[PBEsol+DMFT] VS2 (P63/mmc), on the lattice of NbS2: largest screened d-shell local moment in the paramagnetic phase = 0.611 Bohr magnetons, largest unscreened (instantaneous) d-shell local moment = 1.858 Bohr magnetons, mass enhancement m*/m = 1.589
[PBEsol+DMFT] V5Te4 (I4/m), +0.75% shear strain between [001] and [110]: largest screened d-shell local moment in the paramagnetic phase = 0.525 Bohr magnetons, largest unscreened (instantaneous) d-shell local moment = 1.942 Bohr magnetons, mass enhancement m*/m = 1.720
[PBEsol+DMFT] ordered Zr₁.₅Ti₀.₅CPb (P3m1, trigonal): largest screened d-shell local moment in the paramagnetic phase = 0.111 Bohr magnetons, largest unscreened (instantaneous) d-shell local moment = 1.569 Bohr magnetons, mass enhancement m*/m = 1.042
[PBEsol+DMFT] CoCaS₂O₈ (C2/m, monoclinic), uniaxial strain ε = +0.5% along [100]: largest screened d-shell local moment in the paramagnetic phase = 2.886 Bohr magnetons, largest unscreened (instantaneous) d-shell local moment = 2.906 Bohr magnetons
[PBEsol+DMFT] Pd₉La₂Sr (R3̄m, rhombohedral), at 12 GPa: largest screened d-shell local moment in the paramagnetic phase = 0.008 Bohr magnetons, largest unscreened (instantaneous) d-shell local moment = 0.707 Bohr magnetons, mass enhancement m*/m = 1.017
[PBEsol+DMFT] HgCo₂RhSc₄ (R3̄m, rhombohedral): largest screened d-shell local moment in the paramagnetic phase = 0.385 Bohr magnetons, largest unscreened (instantaneous) d-shell local moment = 1.471 Bohr magnetons, mass enhancement m*/m = 1.449
[PBEsol+DMFT] Al2HfVN4 (R3m): largest screened d-shell local moment in the paramagnetic phase = 0.484 Bohr magnetons, largest unscreened (instantaneous) d-shell local moment = 1.814 Bohr magnetons, mass enhancement m*/m = 1.562
[PBEsol+DMFT] Fe₃As (Pm3̄n, cubic): largest screened d-shell local moment in the paramagnetic phase = 1.842 Bohr magnetons, largest unscreened (instantaneous) d-shell local moment = 2.367 Bohr magnetons, mass enhancement m*/m = 4.414
[PBEsol+DMFT] MoTe₂, 2D sheet: largest screened d-shell local moment in the paramagnetic phase = 0.055 Bohr magnetons, largest unscreened (instantaneous) d-shell local moment = 1.755 Bohr magnetons, mass enhancement m*/m = 1.075
[PBEsol+DMFT] IrFeCaGe₂ (F222, orthorhombic), F222-ordered: largest screened d-shell local moment in the paramagnetic phase = 1.388 Bohr magnetons, largest unscreened (instantaneous) d-shell local moment = 2.125 Bohr magnetons, mass enhancement m*/m = 2.284
[PBEsol+DMFT] Co4NiVS8 (R3m): largest screened d-shell local moment in the paramagnetic phase = 1.559 Bohr magnetons, largest unscreened (instantaneous) d-shell local moment = 1.921 Bohr magnetons
[PBEsol+DMFT] Ga₂HgRhSr (P4/mmm, tetragonal), in the SrCoHgGa₂ lattice: largest screened d-shell local moment in the paramagnetic phase = 0.041 Bohr magnetons, largest unscreened (instantaneous) d-shell local moment = 1.090 Bohr magnetons, mass enhancement m*/m = 1.021
[PBEsol+DMFT] CrMo3 (Fm-3m), at 5 GPa: largest screened d-shell local moment in the paramagnetic phase = 0.179 Bohr magnetons, largest unscreened (instantaneous) d-shell local moment = 1.981 Bohr magnetons, mass enhancement m*/m = 1.174
[PBEsol+DMFT] InCuAg₂S₄ (I4̄2m, tetragonal), (001) in-plane biaxial strain of -0.8%: largest screened d-shell local moment in the paramagnetic phase = 0.026 Bohr magnetons, largest unscreened (instantaneous) d-shell local moment = 0.449 Bohr magnetons, mass enhancement m*/m = 1.005
[PBEsol+DMFT] Rb2FeF5 (P4/mmm), -3% uniaxial strain along [001]: largest screened d-shell local moment in the paramagnetic phase = 4.790 Bohr magnetons, largest unscreened (instantaneous) d-shell local moment = 4.809 Bohr magnetons
[PBEsol+DMFT] VNbSSe₃ (P3m1, trigonal): largest screened d-shell local moment in the paramagnetic phase = 0.625 Bohr magnetons, largest unscreened (instantaneous) d-shell local moment = 1.952 Bohr magnetons, mass enhancement m*/m = 1.432